First-principles data

[GGA-PBEsol] HfTiGe2O8 (space group Immm): mean atomic volume = 10.4 A^3/atom
[GGA-PBEsol] Si2GeS6 (space group C2): mean atomic volume = 21.5 A^3/atom